DFT results

DFT (PBE) predicts that Mg3SnSe2Te2 (Pmmm) (remark: doubtful: it includes the strain energy of another functional's geometry) has a formation energy from the elements of -0.73 eV/atom.

DFT (PBE) gives spinel cobalt(II) orthosilicate a net magnetization of 0.86 μB per atom.

MS2 predicts that orthorhombic BAl₂PAs₂ (Imm2, No. 44) (remark: doubtful) has an electron band mass of 0.35 m_e.

SevenNet-l3i5 (machine-learned potential) predicts that trigonal LaTiBiO₆ (P312, No. 149) has a formation energy from the elements of -2.33 eV/atom.

DFT (PBEsol) gives cubic TaFe₂ (Fd-3m, No. 227) a formation energy from the elements of -0.25 eV/atom. In the lab, TaFe2 (P63/mmc) shows a formation enthalpy of -13.8 kcal/mol (298 K).

r2SCAN meta-GGA predicts that orthorhombic InCu₃O₂ (Pmma, No. 51) has an atomic volume of 15.5 Å³/atom.

r2SCAN+rVV10 gives monoclinic PbGe₃Se₄ (Pm, No. 6) (-1.5% (001) biaxial strain) an electron band mass of 0.24 m_e.

DFT (PBEsol) gives Pb3Zr2O7 (I4/mmm) (at 6 GPa) an electron band mass of 0.39 m_e.

DFT (PBEsol) predicts that rhombohedral RuNiAl₄ (R-3m, No. 166) has an atomic volume of 15.8 Å³/atom.

non-SCC DFTB (tight binding) predicts that hexagonal silicon dioxide (SiO₂) (P6₄22, No. 181) (-2.4% (0001) biaxial strain, out-of-plane dimension fixed) has a ΔE vs. the undeformed cell of 14.34 meV per atom and an average in-plane normal stress (+ tensile, − compressive) of -7.593 GPa.

CHGNet 0.3.0 (machine-learned potential) predicts that monoclinic CoNi₃Si₈ (C2/m, No. 12) (+1% (100) biaxial strain) has a ΔE vs. the undeformed cell of 0.854 meV per atom and an average in-plane normal stress (+ tensile, − compressive) of 0.872 GPa.

r2SCAN meta-GGA gives orthorhombic InGa₂Sb₃ (Imm2, No. 44) a formation energy from the elements of -0.23 eV/atom.

PW91 gives InAlO3 (R-3c) a lowest Γ-point phonon frequency excluding acoustic modes (imaginary reported as negative) of -114.5 1/cm.

DFT (PBEsol) predicts that tetragonal In₂GaP₃ (I-4m2, No. 119) (-1% (110) biaxial strain) has an atomic volume of 23.3 Å³/atom.

DFT (PBE) gives tetragonal strontium aluminum niobate (Sr₂AlNbO₆) (P4/mmm, No. 123) (remark: without LO-TO splitting) a highest phonon wavenumber at q = 0 (without LO–TO splitting) of 726 1/cm.

GW (G0W0 from PBE) predicts that rutile titania (-0.5% (001) biaxial strain) has a theoretical direct band gap of 3.256 eV. Experimentally, unstrained TiO2 (rutile, P42/mnm) has a smallest direct gap of 3.2 eV.